With DFT-PBEsol, we obtain for Cu$_2$Be [Fd$\bar{3}$m] a formation enthalpy of 0.3 eV/atom.
With DFT-PBEsol, we obtain for Cd$_5$ZnSe$_5$Te [Cm] an electron effective mass m* of 0.05 mₑ.